transition-state theory on rev-vdW-DF2//r2SCAN+rVV10 run on α-cristobalite SiO2(101) with 4.9 single silanols per nm², reaction O-SiHCl2* + NH3 → O-SiCl2(NH2)* + H2 (co-reactant's ligand exchange; following O-H* + SiHCl3 → O-SiHCl2* + HCl; the grafted Si is bonded to one O of the surface), 1.63 nm² cell (remark: r2SCAN+rVV10 missed its lab check on barriers) finished: lg(k/s⁻¹) for passage over the barrier from the adsorbed state at 300 °C = 1.6, lg(k/s⁻¹) for passage over the barrier from the adsorbed state at 400 °C = 3.1
transition-state theory on r2SCAN+rVV10 run on Ge-terminated Si(001)-2×1, otherwise clean, reaction Ga(C2H5)2* → GaC2H5* + H* + C2H4(g) (β-hydride elimination; the group's β H atom goes to a surface Ge atom that is three or more bonds from its site) at the two atoms of one dimer (Ge-Ga(C2H5)2 and Ge-H), computational cell spanning 2.36 nm^2 (remark: not checked against measurements; the surface rearranged as it relaxed) finished: decadic logarithm of the unimolecular rate constant in s⁻¹ for barrier crossing at 400 °C = 7.5, decadic logarithm of the unimolecular rate constant in s⁻¹ for barrier crossing at 600 °C = 8.6, decadic logarithm of the unimolecular rate constant in s⁻¹ for barrier crossing at 800 °C = 9.4, decadic logarithm of the unimolecular rate constant in s⁻¹ for barrier crossing at 1000 °C = 9.9
transition-state theory on ωB97M-V//r2SCAN+rVV10 run on AlN(10-10) surface without adsorbates, reaction GaCl3(g) → GaCl2* + Cl* (dissociative adsorption; GaCl2 goes to the N atom and Cl to the Al atom) at two top atoms that face each other across a trough (bare Al and bare N), 1.23 nm² simulation cell (remark: r2SCAN+rVV10 missed its lab check on barriers; other bonds change too) finished: common logarithm of the rate constant in s⁻¹ for the adsorbed reactant to cross the barrier at 1100 °C = 12.1, common logarithm of the rate constant in s⁻¹ for the adsorbed reactant to cross the barrier at 1350 °C = 12.2, common logarithm of the rate constant in s⁻¹ for the adsorbed reactant to cross the barrier at 1600 °C = 12.3
transition-state theory on RPBE//r2SCAN+rVV10 run on otherwise clean InP(110) surface, reaction AsHC(CH3)3* → AsH* + H* + CH2C(CH3)2(g) (β-hydride elimination; the group's β H atom goes to a surface P atom that is bonded to its site) at two bonded surface atoms (In-AsHC(CH3)3 and P-H), 1.47 nm² simulation cell (remark: not checked against measurements; a lower path may exist) finished: common logarithm of the reaction rate constant over the barrier (s⁻¹) at T = 400 °C = -1.6, common logarithm of the reaction rate constant over the barrier (s⁻¹) at T = 550 °C = 1.4, common logarithm of the reaction rate constant over the barrier (s⁻¹) at T = 700 °C = 3.4